Calculated properties

We ran r²SCAN on Ga4TiO8 in C2/m and found that its rms atomic displacement of gallium per Cartesian direction at 298 K is 0.063 angstrom, its rms atomic displacement of titanium per Cartesian direction at 298 K is 0.076 angstrom and its rms atomic displacement of oxygen per Cartesian direction at 298 K is 0.074 angstrom.
We ran r2SCAN+rVV10 on Ca$_2$ZnBiSb in Cmc2$_1$ (T/K = 300) and found that its cutoff frequency for 50% of the phonon heat transport in 100 nm grains is 49 cm⁻¹ and its cutoff frequency for 90% of the phonon heat transport in 100 nm grains is 182 cm⁻¹.
When KBaB$_5$O$_9$ in P2$_1$/c (T/K = 300) is calculated with r²SCAN, the median group velocity of heat-carrying phonons along the direction of lowest thermal conductivity is 1.5 km s⁻¹ and the median lifetime of phonons carrying heat along the worst-conducting direction is 6.8 ps.
We ran r²SCAN on Zn2SnS4 in I-42m and found that its Kurtz–Perry effective second-harmonic generation coefficient d$_{KP}$ is 19.3 pm/V, its largest second-harmonic generation d coefficient for all-parallel polarisations is 26.4 pm/V and its Miller δ is 0.191 pm/V.
We ran r²SCAN on TlCuHfSe$_3$ in Cmcm and found that its phonon contribution to the Helmholtz free energy (T = 50 K) is 20 meV atom⁻¹, its phonon contribution to the Helmholtz free energy (T = 100 K) is 12 meV atom⁻¹, its phonon contribution to the Helmholtz free energy (T = 200 K) is -17 meV atom⁻¹, its phonon contribution to the Helmholtz free energy (T = 298 K) is -57 meV atom⁻¹, its phonon contribution to the Helmholtz free energy (T = 600 K) is -226 meV atom⁻¹ and its phonon contribution to the Helmholtz free energy (T = 1000 K) is -509 meV atom⁻¹.
We ran r²SCAN on CdSiN$_2$ in Pna2$_1$ and found that its position of the strongest infrared absorption band is 881 cm⁻¹, its integrated molar absorption coefficient of the strongest IR band is 671 km/mol, its ΣI_IR is 4530 km/mol and its maximum polar LO phonon wavenumber is 1018 cm⁻¹.
We ran HSE on MgFeP$_2$O$_7$ in P-1 and found that its optical permittivity ε$_{opt}$ is 2.78, its n is 1.67, its optical anisotropy Δn is 0.033, its below-gap reflectance is 0.062 and its optical polarizability is 10.8 Å³ per formula unit.
When conduction electrons in Ag$_3$O in P-31m is calculated with HSE06 + SOC, the maximum S²σ/τ at room temperature is 11 ×10¹⁰ W/(m K² s), the maximum S²σ/τ at 600 K is 26 ×10¹⁰ W/(m K² s) and the maximum S²σ/τ at 900 K is 37 ×10¹⁰ W/(m K² s).
We ran r²SCAN on Lu$_2$WO$_6$ in P2/c (T/K = 300) and found that its lattice contribution to the thermal conductivity is 5.1 W/m·K, its k$_L$ (no isotope scattering) is 5.1 W/m·K, its lattice thermal conductivity at a grain size of 100 nm is 3.2 W/m·K, its lattice thermal diffusivity (D$_{lat}$) is 1.9 mm²/s, its constant-volume heat capacity is 2.65 MJ/(m³ K) and its anharmonic phonon linewidth as a percentage of phonon frequency (weighted by heat capacity) is 2.0.
We ran HSE06 + SOC on free holes in anatase (TiO$_2$) and found that its thermopower at 900 K for a doping level of 1e+18 cm⁻³ is 848 uV/K, its thermopower at 900 K for a doping level of 1e+19 cm⁻³ is 649 uV/K, its thermopower at 900 K for a doping level of 1e+20 cm⁻³ is 452 uV/K and its thermopower at 900 K for a doping level of 1e+21 cm⁻³ is 261 uV/K.
We ran HSE06 + SOC on free holes in PdPt$_3$Se$_8$ in R-3m and found that its thermopower at room temperature for a doping level of 1e+18 cm⁻³ is -78 uV/K, its thermopower at room temperature for a doping level of 1e+19 cm⁻³ is 49 uV/K, its thermopower at room temperature for a doping level of 1e+20 cm⁻³ is 139 uV/K and its thermopower at room temperature for a doping level of 1e+21 cm⁻³ is 32 uV/K.
We ran r²SCAN on Ba$_2$Fe$_2$OSe$_2$F$_2$ in I4/mmm (T/K = 300) and found that its size of cubic forces relative to harmonic forces in per cent for classical thermal motion is 21, its four-phonon scattering as a percentage of all scattering of heat-carrying phonons is 15 and its 100 × κ$_C$/(κ$_P$ + κ$_C$) is 7.
We ran r²SCAN on Li$_3$Al(BO$_3$)$_2$ in P-1 (T/K = 600) and found that its frequency below which phonons contribute 50% of κ$_L$ is 76 cm⁻¹ and its frequency below which phonons contribute 90% of κ$_L$ is 393 cm⁻¹.
When CaSbF5 in P21/c is calculated with r²SCAN, the average vibrational frequency of the calcium atoms is 200 cm⁻¹, the average vibrational frequency of the antimony atoms is 163 cm⁻¹ and the average vibrational frequency of the fluorine atoms is 265 cm⁻¹.
We ran HSE06 + SOC on conduction electrons in BaSrYNbO$_6$ in P-1 and found that its maximum S²σ/τ at room temperature is 20 ×10¹⁰ W/(m K² s), its maximum S²σ/τ at 600 K is 53 ×10¹⁰ W/(m K² s) and its maximum S²σ/τ at 900 K is 82 ×10¹⁰ W/(m K² s).
We ran r²SCAN on Ca$_8$N$_4$S in F-43m (remark: signs depend on the cell's orientation) and found that its piezo constant e14 is -0.47 C/m².